Computed values

Formula, Symmetry, System, Method, Remark, Result
orthorhombic In6Mg2Sr, Immm, -, PBEsol, -, density of states within about 0.4 eV of the Fermi energy 0.353 states/eV per atom
orthorhombic Cu2Au5Mn, Pbam, "Cu_Au⁰ (site 3 of 3), calculated in a cell of 32 atoms", PBEsol, -, density of states within about 0.4 eV of the Fermi energy 0.365 states/eV per atom; spin polarization near the Fermi level -22.45 %; M_tot per cell 16.46 μB; maximum local spin moment 3.924 μB
rhombohedral Al3VZr2, R-3m, "v_Zr⁰, calculated in a cell of 24 atoms", rMS-RPBEl, doubtful, density of states within about 0.4 eV of the Fermi energy 0.671 states/eV per atom; spin polarization near the Fermi level 3.43 %; M_tot per cell 3.328 μB; maximum local spin moment 1.466 μB
Ag7Al, C2/m, "neutral Al-on-Ag antisite (next to 12 Ag), 32-atom cell", r2SCAN+D3(BJ), -, density of states within about 0.4 eV of the Fermi energy 0.274 states/eV per atom
trigonal In3Ag2RhLa3, P31m, "V_La⁰, calculated in a cell of 27 atoms", optB88-vdW, -, density of states within about 0.4 eV of the Fermi energy 0.840 states/eV per atom
rhombohedral CoRu10Mo, R-3, "Pd_Co, 1/4 substitution", r2SCAN, -, density of states within about 0.4 eV of the Fermi energy 1.051 states/eV per atom
orthorhombic AgPt, Pmmn, "Au_Ag, 1/16 substitution", OFR2, -, density of states within about 0.4 eV of the Fermi energy 0.464 states/eV per atom
CaAgCu4, F-43m, -, r2SCAN, -, density of states within about 0.4 eV of the Fermi energy 0.397 states/eV per atom
W5Mo7, P2/m, "neutral C interstitial, 24-atom cell", PBEsol, -, density of states within about 0.4 eV of the Fermi energy 0.617 states/eV per atom
monoclinic Al2Cu9Sc, C2/m, "V_Cu⁰ (6-fold site), calculated in a cell of 36 atoms", HSE06, -, density of states within about 0.4 eV of the Fermi energy 0.346 states/eV per atom
hexagonal GaIr3Y2, P63/mmc, -, r2SCAN, -, density of states within about 0.4 eV of the Fermi energy 0.579 states/eV per atom
BaSr3Ca2Tc2O12, P-4, -, HSE06, "doubtful: the run may have ended in a false, metastable or unconverged electronic or spin state", density of states within about 0.4 eV of the Fermi energy 0.346 states/eV per atom